First-principles data

When a Zn atom (bonded to 4 O at 1.99 to 2.04 Å) in a-In-Zn-O (cation ratio In:Zn = 1:1) (defect-free quenched configuration #2) is calculated with HSE06 on r²SCAN geometries (remark: such values missed their lab check; a learned potential made the glass), the quadrupole coupling C_Q of ⁶⁷Zn is 15.7 MHz.